DFT results

| compound | space group | method | result |
|---|---|---|---|
| Al1 F12 O6 Rh1 Sc1 Ta3 | P-1 | the Bethe-Salpeter equation (on r²SCAN's bands) | BSE binding energy of the lowest singlet exciton 3.077 eV; energy of the lowest singlet exciton relative to the lowest triplet 616.0 meV; E(first non-dark singlet) − E(S1) 3077 meV |
| Ac2 In1 Mg1 (110) | Fm-3m | PBEsol | vacuum work function 3.3 eV |
| Co1 F1 Li1 O4 P1 | P-1 | r²SCAN+U | largest atomic magnetic moment 3.07 μ_B; net magnetization 0.00 T; energy change from FM to the most stable non-FM ordering -38 meV per magnetic atom |
| La3 N5 Ru1 | P4/ncc | r²SCAN+rVV10 | ρ 7.02 g cm⁻³; cohesive energy 5.90 eV atom⁻¹; density of states at the Fermi level 0.051 per eV per atom |